Simulation summary

According to r2SCAN, an O atom (neighbours Ga at 1.95 Å (which has 4 O), Zn at 2.11 Å (4 O), Zn at 2.17 Å (5 O), In at 2.20 Å (5 O); 2.24 Å from the defect) at an O vacancy (charge +2; the missing O was bonded to 1 In, 1 Ga and 2 Zn; nearest metals Zn at 1.9 Å, Ga at 2.4 Å, Zn at 2.5 Å, In at 2.6 Å and Ga at 3.4 Å) in non-crystalline InGaZnO₄ (remark: such values missed their lab check; a learned potential made the glass; includes a lasting rearrangement of the glass) has a ¹⁷O quadrupolar coupling constant C_Q of -2.98 MHz and an EFG asymmetry parameter η of 0.53.